Computed values

Ta(110) with 1/4 ML of substitutional Mn in the topmost layer was studied in DFT-PBEsol (remark: the clean slab's structure differs between functionals; the added element's arrangement is assumed), where its d-band center of surface-layer Mn relative to the Fermi level equals -0.12 eV and its d-band center of surface-layer Ta relative to the Fermi level equals 1.07 eV.